Within r2SCAN-D4/SMD//B3LYP-D4, Sn–N bond cleavage in Sn(OH)<sub>3</sub>-NHSn(OH)<sub>3</sub> (a cluster model of an oxidized tin nitride surface) by OH⁻ in aqueous solution (microsolvated by 3 additional H2O, c(etchant) = 1 mol/L, bond hydrolysis) (remark: this method missed its lab check; includes the metal's uptake of water; the metal may hold too few waters; forms with a further bridge, which can be much lower, were left out) is found to have a ΔG<sub>RC</sub> relative to isolated reactants (T = 25 °C) of -171.1 kJ mol⁻¹, a ΔG<sub>TS</sub> relative to the free reactants for Sn–N bond scission at 25 °C of -106.3 kJ mol⁻¹ and a free energy of the product complex with respect to the isolated reactants at 25 °C of -171.2 kJ mol⁻¹.
Within ωB97M-V/C-PCM//B3LYP-D4, aqueous Ge-O scission with F⁻ as the etching species (Ge(OH)<sub>3</sub>-OGe(OH)<sub>3</sub> cluster for GeO<sub>2</sub>) (2 extra explicit H2O, [etchant] = 1 M, associative pathway) (remark: this method missed its lab check) is found to have a ΔG<sub>RC</sub> relative to isolated reactants (T = 25 °C) of -18.5 kJ mol⁻¹, a free energy of the Ge–F bond-forming transition state TS1 relative to the isolated reactants at 25 °C of -9.9 kJ mol⁻¹, a G<sub>rel</sub> of the intermediate (adduct, 25 °C, separated reactants as reference) of -33.6 kJ mol⁻¹, a free energy of the second transition state (Ge–O bond breaking) relative to the isolated reactants at 25 °C of 24.7 kJ mol⁻¹ and a free energy of the product complex with respect to the isolated reactants at 25 °C of -31.6 kJ mol⁻¹.
Within r2SCAN-D4/SMD//B3LYP-D4, the aqueous cleavage of the Ge-Si bond of GeH2(OH)-SiH3 (a cluster model of SiGe) by NH2O⁻ (3 further explicit waters, etchant at 1 mol/L, associative path) (remark: this method missed its lab check) is found to have a ΔG<sub>RC</sub> relative to isolated reactants (T = 25 °C) of 1.9 kJ mol⁻¹, a Gibbs free energy of the first transition state (Ge-O bond formation and H transfer) relative to the separated reactants at 25 °C of 18.6 kJ mol⁻¹, a relative Gibbs energy of intermediate 1 (adduct, 25 °C, separated reactants = 0) of 4.3 kJ mol⁻¹, a free energy of the second transition state (Ge–Si bond breaking) relative to the isolated reactants at 25 °C of 85.4 kJ mol⁻¹, a ΔG(IM2) relative to isolated reactants (bond cleaved, new group on central atom, T = 25 °C) of 69.5 kJ mol⁻¹ and a ΔG(TS3, H transfer) vs. separated reactants at 25 °C of 71.4 kJ mol⁻¹.
Within PBE0-D3(BJ)/SMD//B3LYP-D4, Ga-N bond cleavage in Ga(OH)<sub>2</sub>(H<sub>2</sub>O)-NHGa(OH)<sub>2</sub>(H<sub>2</sub>O) by (COOH)2(aq), with Ga(OH)<sub>2</sub>(H<sub>2</sub>O)-NHGa(OH)<sub>2</sub>(H<sub>2</sub>O) as a model cluster for GaN (3 additional explicit waters, etchant concentration 1 mol/L, via initial coordination of the entering group to the metal) (remark: this method missed its lab check; includes the metal's uptake of water; the metal may hold too few waters; forms with a further bridge, which can be much lower, were left out) is found to have a ΔG<sub>RC</sub> relative to isolated reactants (T = 25 °C) of -30.9 kJ mol⁻¹, a Gibbs free energy of the first transition state (Ga-O bond formation and H transfer) relative to the separated reactants at 25 °C of -6.1 kJ mol⁻¹ and a Gibbs energy of the Ga–O bond-forming transition state (TS2) at 25 °C measured from the reactants at infinite separation of -31.1 kJ mol⁻¹.